DFT results

Mg2(BO3)F (space group Pnma)
functional: DFT (r2SCAN)
mean Bader charge (Mg): 1.78 e
mean Bader charge (B): 2.42 e
mean Bader charge (O): -1.68 e
mean Bader charge (F): -0.92 e

Ag4In3Sn (space group Pmm2)
functional: DFT (r2SCAN)
width of hyperbolic range: 0.00 eV
mean interband ε2 from 800 to 2500 nm: 62

C₁₆H₁₄CdN₆ (space group P2₁/c, monoclinic)
functional: r²SCAN+rVV10
nearest neighbours (C–H): 1.08 Å
nearest neighbours (C–N): 1.34 Å
nearest neighbours (C–C): 1.38 Å
nearest neighbours (Cd–N): 2.32 Å

LiTlZrSe₃ (space group P2₁/m, monoclinic)
functional: r²SCAN+rVV10
mean Bader charge (Li): 0.86 e
mean Bader charge (Tl): 0.62 e
mean Bader charge (Zr): 2.04 e
mean Bader charge (Se): -1.17 e

HoAu₂ (space group I4/mmm, tetragonal)
functional: DFT (r2SCAN)
states at the Fermi level per eV per atom of its element (Ho 5d): 0.51
states at the Fermi level per eV per atom of its element (Au 5d): 0.032

HfNiCuIn (space group F4̄3m, cubic)
functional: DFT (r2SCAN)
mean Bader basin volume (Hf): 14.0 Å³
mean Bader basin volume (Ni): 15.7 Å³
mean Bader basin volume (Cu): 14.7 Å³
mean Bader basin volume (In): 17.7 Å³

AcPd₄Al (space group Cmmm, orthorhombic)
functional: DFT (r2SCAN)
states at the Fermi level: 0.25 per eV per atom

MgRhGe (space group I4/mmm, tetragonal)
functional: DFT (r2SCAN)
states at the Fermi level: 0.21 per eV per atom

Rb₂AgNp₃S₈ (space group P1, triclinic)
functional: r²SCAN+rVV10
mean electron mass: 4.40 electron masses

K4Ni3O6 (space group P1)
functional: hybrid DFT (HSE06)
sizes of the largest moments within atomic spheres (Ni): 0.80 μB
sizes of the largest moments within atomic spheres (O): 0.14 μB

Sr₄AsPBr₂ (space group P2/m, monoclinic)
functional: r²SCAN+rVV10 shifted to the HSE06 gap
refractive index at long wavelengths: 2.29
electronic permittivity: 5.23
refractive index at 589 nm: 2.60
birefringence at long wavelengths: 0.022
birefringence at 589 nm: 0.154
onset of direct absorption at 1 per μm: 2.27 eV

Ti₃Pt₄Bi₂Sb₂ (space group I4̄2m, tetragonal)
functional: r²SCAN shifted to the HSE06 gap
refractive index at long wavelengths: 4.21
electronic permittivity: 17.7
refractive index at 589 nm: 6.18
birefringence at long wavelengths: 0.023
birefringence at 589 nm: 0.652
onset of direct absorption at 1 per μm: 1.65 eV

Rb₂AgNbSe₄ (space group Fddd, orthorhombic)
functional: r²SCAN+rVV10
distance to the next valence band: 0.00 eV

Ag₆SeF₁₂ (space group R3̄, rhombohedral)
functional: DFT (r2SCAN)
states at the Fermi level: 0.42 per eV per atom

Fe₄(PO₄)₃ (space group Cc, monoclinic)
functional: r²SCAN+U shifted to the HSE06 gap
calculated onset above band gap: 0.00 eV
onset of direct absorption at 10 per μm: 3.84 eV
direct absorption at 589 nm: 0.12 per μm
efficiency of an ideal solar cell 0.5 μm thick by direct absorption: 16.3 %

GaRh₅S₈ (space group F4̄3m, cubic)
functional: DFT (r2SCAN)
colour CIELAB (L*): 72
colour CIELAB (a*): 2
colour CIELAB (b*): 3
colour CIELAB (C*): 4